Within MS2, ZrTiN2 [P-3m1] (remark: doubtful: it includes the strain energy of another functional's geometry) is found to have an E_f of -1.52 eV atom⁻¹.
In2AlN2As [#44] was studied in PBE (remark: doubtful: it includes the strain energy of another functional's geometry), where its E_f equals -0.20 eV atom⁻¹.